Simulation summary

formula & case & theory & remark & result \\
\hline
NH2/NH-terminated amorphous Si3N4 (4.3 NH2/nm², 4.3 NH/nm²) & reaction N-H* + HfCp2Me2 → N-Hf(C5H5)2Me* + CH4 (HfCp2Me2 = bis(cyclopentadienyl)dimethylhafnium) at a full inhibitor layer of butanal (bound by butanal → C4H8O*; 0.9 per nm²), A = 1.16 nm², P = 10 Pa & transition-state theory on ωB97M-V//r2SCAN+rVV10 & not checked against measurements; its edge-sharing tetrahedra may be unusually reactive; one patch of a glass that a learned potential made; the slab has a lower form; with estimated vibrations & log10 of the net rate per site in s⁻¹, ignoring competing reactions (150 °C) -3.7; log10 of the net rate per site in s⁻¹, ignoring competing reactions (250 °C) -3.6; log10 of the net rate per site in s⁻¹, ignoring competing reactions (350 °C) -3.5 \\
Ge (Fd-3m) with N on 3.12% of the Ge sites (1.4×10²¹ cm⁻³) & periodic array of neutral dopants, at the undoped r2SCAN lattice, no spin-orbit coupling, conduction band edge taken at L & LAK on r2SCAN geometries & not checked against measurements & energy of the conduction valley at Γ relative to the band edge (undoped host) 0.032 eV; energy of the conduction valley at 0.81 of the way from Γ to X relative to the band edge (undoped host) 0.301 eV \\
the gas-phase dissociation Zn(allyl)Cl⁻ → Zn(allyl)⁻ + Cl & - & ωB97M-V//ωB97X-D3(BJ) & not checked against measurements & dissociation energy at 0 K 3.86 eV \\
H-covered Ru(0001) (1 ML, fcc sites) & reaction HfCp(NMe2)3 → C11H22HfN3* + H* (by C-H scission; HfCp(NMe2)3 = (cyclopentadienyl)tris(dimethylamido)hafnium), A = 1.01 nm², P = 10 Pa & transition-state theory on optB88-vdW//r2SCAN+rVV10 & r2SCAN+rVV10 missed its lab check on sticking probabilities; a lower, reacted state exists; another reaction may be faster; assumes that the H is carried off & log10 of the net rate per site in s⁻¹, ignoring competing reactions (150 °C) -3.9; log10 of the net rate per site in s⁻¹, ignoring competing reactions (250 °C) -3.6; log10 of the net rate per site in s⁻¹, ignoring competing reactions (350 °C) -3.3; log10 of the net rate per site in s⁻¹, ignoring competing reactions (450 °C) -3.1 \\
bare RuAl(110) surface & Cl atom (bonded to Al and 2 Ru of the surface) of adsorbed atomic Cl, θ = 1.00 nm⁻² & r2SCAN on r2SCAN+rVV10 geometries & - & Bader charge of Cl (ground state) -0.64 e; Bader charge of Cl (with the core hole, counting its charge) -0.12 e; adsorbate's gain of Bader electrons with the core hole (which overstates the charge transfer) 0.48 \\
gaseous InCpCl2 & name: dichloro(cyclopentadienyl)indium & ωB97M-V//ωB97X-D3(BJ) & not checked against measurements & vertical ionization energy 9.09 eV; adiabatic ionization energy (the cation is rearranged) 8.42 eV; vertical electron affinity 0.45 eV; adiabatic electron affinity (the anion is rearranged) 1.97 eV; anion vertical detachment energy (the anion is rearranged) 3.33 eV \\
W(CO)6 on Si(100)(2×1) with a single NH2 and a single H on each dimer, the NH2 groups aligned on one side of the row & non-dissociative adsorption, θ = 0.85 nm⁻² & r2SCAN+rVV10 & - & deformation energy of the surface 0.08 eV; deformation energy of the adsorbate 0.01 eV; interaction energy of the deformed adsorbate and surface -0.53 eV; nonlocal dispersion term of the adsorption energy -0.42 eV \\
reaction CoH(PF3)4(g) + 2 Al(CH3)2Cl(g) → CoAl(s) + Al(CH3)Cl2(g) + 4 PF3(g) + 2 CH3(g) + CH4(g) & - & RPBE//rev-vdW-DF2 & this method missed its lab check, putting depositions too far uphill & electronic reaction energy 3.14 eV; reaction free energy with each gas at 1 bar (200 °C) -0.60 eV; reaction free energy with each gas at 1 bar (300 °C) -1.30 eV; reaction free energy with each gas at 1 bar (400 °C) -1.99 eV \\
phosphosilicate glass with one P to eight Si (modelled as Si32P4O74) & one triplet O2 molecule, at one cell's lowest site, centred 2.73 Å from the nearest atom of the undisturbed glass, closest contact O to O 2.78 Å, at rest & r2SCAN+rVV10 & the glass is a bond-switching model; the search can miss sites where the gas takes an electron or reacts & Bader charge of the molecule -0.02 e; share of the free molecule's spin that stays on it 0.99; bond length in the molecule 1.222 Å; largest displacement of an atom of the glass 0.09 Å; strain energy of the glass 0.01 eV \\
perovskite SrTiO3 & (111) film at +3% biaxial strain, space group Cc, pseudocubic axes a ≤ b ≤ c, single domain at 0 K and fixed strain & DFT (LDA) & the same calculation in r2SCAN+rVV10 missed its lab check; seems to include a switch that may be irreversible; the cell is polar, so this may be a frozen ferroelectric's response; omits the quantum motion that keeps real SrTiO3 non-polar & permittivity between fields of ±1 MV/cm (normal to the film) 178; polarization induced by 1 MV/cm (normal to the film, in the stiffer sense) 9.81 μC/cm²; energy density stored at 1 MV/cm (normal to the film, in the stiffer sense) 5.24 J/cm³ \\
interstitially incorporated H close to where the SiO2 film meets the 4H-SiC(1-100) substrate & distance to interface 2 = 5.6 Å, in a-SiO2, CN(O) = 1 at q = +1, CN(Si) = 1 at q = -1 & DFT-HSE06 & one site in one model & net spin moment (charge state +1) 0.00 μB; length of the H atom's shortest bond, to O (charge state +1) 0.973 Å; intrinsic atomic orbital (IAO) charge of the H atom (charge state +1) 0.44 e \\
isolated Ca⁰–Y⁰ atom pair & most stable electronic state found within the spin-unrestricted approach & scalar-relativistic CCSD(T) & unlike r2SCAN's & net number of unpaired spins (0.7 Å apart) 1; net number of unpaired spins (0.8 Å apart) 1; net number of unpaired spins (2 Å apart) 1; net number of unpaired spins (2.6 Å apart) 3; net number of unpaired spins (2.8 Å apart) 3 \\
3L MoSe2/WSe2/WSe2 (bottom → top, AbA BaB AbA) & stacking sequence read from the bottom up, capital letters denote anions, lattice-matched by strain & DFT (LDA) & not checked against measurements & computed band gap 0.99 eV \\
Hacac(ads) on Mo(111) & Hacac: acetylacetone (enol) & RPBE//rev-vdW-DF2 & the same calculation in rev-vdW-DF2 missed its lab check & adsorption energy (negative if bound) -0.76 eV; formation energy (against CH4(g), H2O(g) and H2(g)) 5.36 eV \\
a-Al2O3 (7.2 OH/nm²) & reaction O-H* + SiHCl3 → O-SiCl3* + H2, lateral cell area: 1.11 nm² & HSE06-D3(BJ)//r2SCAN+rVV10 & r2SCAN+rVV10 missed its lab check on barriers; a higher saddle may lie on the way; includes a surface proton's move; one patch of a glass that a learned potential made; other bonds change too; the slab has a lower form & activation barrier (from the adsorbed state) 0.77 eV \\
bond scission in a free ZnCl(O2CH) molecule to form ZnCl and O2CH & - & CCSD(T)//ωB97X-D3(BJ) & not checked against measurements & bond dissociation energy at 0 K 4.74 eV \\